First-principles data

Nb6Mo5Co [Immm] / DFT-PBEsol / formation energy: -0.10 eV/atom
Y6ScAlN8 [P2/m] / PET-OMAD-S (machine-learned potential) / formation energy: -1.74 eV/atom